| compound | space group | system | functional | result |
|---|---|---|---|---|
| CrZr31O15N33 | P1 | - | r2SCAN meta-GGA | theoretical density 5.73 g cm⁻³; energy relative to the most stable decomposition products 31 meV/atom; cohesive energy 7.06 eV/atom |
| tetragonal Cd2GeTe4 | I-4, tetragonal | - | HSE06 hybrid DFT | theoretical E_g (direct) 1.29 eV |
| orthorhombic NiCoSi | Pnma, orthorhombic | - | r2SCAN meta-GGA | shear modulus of elasticity 106 GPa; tensile modulus 276 GPa |
| monoclinic Mo2WNb2O14 | C2/c, monoclinic | - | r2SCAN+rVV10 | total magnetic moment per atom 0.00 μB/atom |
| trigonal PbPt8 | P-3m1, trigonal | treated as non-magnetic | r2SCAN meta-GGA | compression modulus 227 GPa |
| ScZnAsS | R3m | (10-11) surface | r2SCAN+rVV10 | surface formation energy 0.97 J/m² |
| orthorhombic Y2Te3 | Fddd, orthorhombic | - | r2SCAN+rVV10 | formation enthalpy -1.69 eV/atom |
| monoclinic Hf29MnN40 | Cm, monoclinic | - | r2SCAN meta-GGA | shear modulus of elasticity 119 GPa; tensile modulus 296 GPa |